Calculated properties

According to DFT-HSE06, orthorhombic Cu2SnTe3 (copper tin telluride) (space group #44) (+1.6% biaxial strain in the (001) plane) has a cell volume per atom of 29.4 Å³ per atom. According to DFT-PBEsol, monoclinic CdHgZn2S4 (cadmium mercury zinc sulfide) (space group #8) (-1.5% uniaxial strain along [010]) has a cell volume per atom of 21.8 Å³ per atom. At the DFT-r2SCAN level, Y3Zr3Sb2As4 (space group P-1) shows a DOS within ~0.4 eV of E_F of 0.423 states/eV per atom, a maximum zone-centre vibrational frequency of the computational cell of 230.9 1/cm and an enthalpy of mixing ΔH_mix from the R-3m end members YZrSb2 and YZrAs2 of 27.39 meV atom⁻¹. At the SevenNet-0 (machine-learned potential) level, SrSnF6 (space group R-3m) shows a cell volume per atom of 14.4 Å³ per atom. According to DFT (LDA), CuPt-type InGaP2 has a calculated band gap of 0.53 eV. Experimentally, it has a band gap of 1.8 eV (CuPt-ordered, 298 K, spontaneously ordered sample, approximate value). According to PBEsol+D3, tetragonal Ga2SiSe (space group #122) (+0.5% biaxial strain in the (100) plane) has a cell volume per atom of 23.1 Å³ per atom. According to PET-MAD-S 1.6 (machine-learned potential), orthorhombic intermetallic VPd2 (space group #71) (-0.8% uniaxial strain along [001]) (remark: without LO-TO splitting) has an ω_max(Γ) of 231 1/cm. According to r2SCAN+rVV10, antiperovskite Ti3InN has a formation energy from the elements of -1.02 eV per atom. According to DFT-PBEsol, cubic Al4N3P (space group #215) (+2.25% biaxial strain in the (001) plane) (remark: without LO-TO splitting) has an ω_max(Γ) of 564 1/cm. According to r2SCAN+D3(BJ), trigonal TaWS3Te (space group #156) has a cell volume per atom of 20.3 Å³ per atom. At the DFT-HSE06 level, triclinic intermetallic Ca4Cd (space group #2) shows a DOS within ~0.4 eV of E_F of 0.722 states/eV per atom. At the DFT-r2SCAN level, orthorhombic intermetallic PdCu5 (space group #65) shows a formation energy from the elements of -0.07 eV per atom. At the r2SCAN+D4 level, rhombohedral Ag6Au2Te3Se (space group #146) (remark: doubtful: it includes the strain energy of another functional's geometry) shows a formation energy from the elements of -0.07 eV per atom. According to PET-OMat-S (machine-learned potential), Rh3Zn2Sb (space group P-3m1) (+2% uniaxial strain along [11-20]) has a cell volume per atom of 15.1 Å³ per atom. At the MACE-MPA-0 (machine-learned potential) level, trigonal Hf3ZrSn2C2 (hafnium zirconium tin carbide) (space group #156) shows a G_VRH of 98.42 GPa, a VRH Young's modulus of 246.5 GPa, an elastic stiffness coefficient c11 of 298.0 GPa, an elastic stiffness coefficient c12 of 120.7 GPa, an elastic stiffness coefficient c13 of 92.63 GPa and an elastic stiffness coefficient c33 of 287.3 GPa. At the DFT-r2SCAN level, tetragonal VRuSi (vanadium ruthenium silicide) (space group #107) shows a cell volume per atom of 12.7 Å³ per atom.